DFT results

According to PET-OMat-S (machine-learned potential), a 2D slab of vanadium disulfide has a lowest zone-center optical phonon frequency (negative if imaginary) of 205.3 cm^-1.
At the SevenNet-0 (machine-learned potential) level, TiCoSi (P-62m) (+1% biaxial strain in the (0001) plane, other dimensions held) shows a lowest zone-center optical phonon frequency (negative if imaginary) of 100.6 cm^-1.
At the SevenNet-0 (machine-learned potential) level, lanthanum tantalate (#31) (lattice parameters set to LuTaO4 values) shows a lowest zone-center optical phonon frequency (negative if imaginary) of -25.72 cm^-1.
At the DFT-r2SCAN level, palladium monogermanide (#194) shows a lowest zone-center optical phonon frequency (negative if imaginary) of 84.99 cm^-1.
According to DFT-PBEsol, scandium arsenate (#82) (lattice parameters set to ScPO4 values) has a lowest zone-center optical phonon frequency (negative if imaginary) of 69.31 cm^-1, a mean high-frequency relative permittivity of 2.489, a mean long-wavelength refractive index of 1.577 and a birefringence Δn (ne − no) of -0.013.
According to PBE+D3, Zn2AsBr (R3m) has a lowest zone-center optical phonon frequency (negative if imaginary) of 43.66 cm^-1.
According to PET-OMat-S (machine-learned potential), Os (P63/mmc) (+2.25% biaxial strain in the (0001) plane, other dimensions held) has a lowest zone-center optical phonon frequency (negative if imaginary) of 151.3 cm^-1.
According to PET-OMat-S (machine-learned potential), CuPt-ordered GaInSb2 (-1% biaxial strain parallel to (0001)) has a lowest zone-center optical phonon frequency (negative if imaginary) of 31.83 cm^-1.